{"formula": "HfNbTa₂C₄", "sg": "P2/m, monoclinic", "xc": "optB88-vdW", "electronic DOS in a window of about ±0.2 eV centered on the Fermi energy [states/eV per atom]": 0.334}